First-principles data

compound; case; theory; remark; trap level Et(0/-2) above EV of monoclinic HfO₂ [eV]
oxygen vacancy with 2 nearby Hf replaced by 2 Y, near the interface of monoclinic HfO₂(001) with amorphous SiO₂; 0.2 Å inside the m-HfO₂ layer, measured from interface 1; HSE06; "one site in one model; the defect moves or rebonds away from this site; this method missed its lab check"; 5.21